Calculated properties

Calculations on an In atom (bonded to 5 O at 2.05 to 2.23 Å) in low-density amorphous InGaZnO4 (5.24 g/cm³) (quenched structure 2, no defects) with LAK on r2SCAN geometries (remark: such values missed their lab check, which had only other elements; a learned potential made the glass) yield an indium-115 quadrupolar coupling C_Q of 239 MHz.